{"compound": "CaCsH3", "space_group": "Pm-3m", "system": "(111)-plane biaxial strain: +2%, cell clamped out of plane", "method": "DFT (LDA)", "hole effective mass (harmonic mean over directions) [m_e]": 0.734, "strain-induced change in total energy [meV per atom]": 3.026, "average in-plane normal stress (+ tensile, − compressive) [GPa]": 1.303}